Within hybrid DFT (HSE06), an O vacancy with 2 N in place of 2 O beside it near the interface of SiO2 on the polar faces of GaN (a-SiO2/GaN(0001) Ga-face, interface 1, 0.7 Å into the a-SiO2) (remark: one site in one model; shallow levels aren't counted; involves a charge at which two N have bonded as N2 or its anion; the defect moves or rebonds away from this site; includes a wider rearrangement of the stack; its depth differs with its charge) is found to have an equilibrium trap charge state with the Fermi level at E_v of GaN of 4 e and a lowest-energy charge state with the Fermi level at the GaN CBM of 0.00 e.
an O vacancy near the interface of Al2O3 on GaN(0001) (1.1 Å into the amorphous Al2O3 from interface 1, the Ga face, (0001), of GaN against Al2O3) was studied in hybrid DFT (HSE06) (remark: one site in one model; shallow levels aren't counted; includes a wider rearrangement of the stack; a lower structure may be missing), where its equilibrium trap charge state with the Fermi level at E_v of GaN equals 2 e and its lowest-energy charge state with the Fermi level at the GaN CBM equals 0.00 e.
Within TASK, a near-interface O interstitial at Al2SiO5 on GaN(0001) (1.3 Å into the GaN from interface 2, the N face, (000-1), of GaN against Al2SiO5, bonded to 4 Ga at charge +2, bonded to 3 Ga at charge -2) (remark: one site in one model; shallow levels aren't counted; includes a wider rearrangement of the stack; the defect moves or rebonds away from this site; its depth differs with its charge) is found to have an equilibrium trap charge state with the Fermi level at E_v of GaN of 2 e and a lowest-energy charge state with the Fermi level at the GaN CBM of -2 e.